[rev-vdW-DF2] aniline adsorbed on Ir(111), with a quarter layer of O in fcc hollows (2×2), molecular adsorption, coverage 0.98 nm⁻² (remark: a bond of the surface opens): shortest C-Ir bond length between adsorbate and surface = 2.15 angstrom
[rev-vdW-DF2] CH3N(CH2)CH2 adsorbed on Al/Ir-terminated IrAl(110): minimum adsorbate–surface C–Ir distance = 2.14 angstrom, minimum adsorbate–surface N–Al distance = 2.01 angstrom, largest C-N bond length inside the adsorbate = 1.50 angstrom
[rev-vdW-DF2] CH3CH2C adsorbed on Si-terminated IrSi(011) (axes b < a < c): minimum adsorbate–surface C–Ir distance = 1.93 angstrom, largest C-C bond length inside the adsorbate = 1.53 angstrom, largest C-H bond length inside the adsorbate = 1.11 angstrom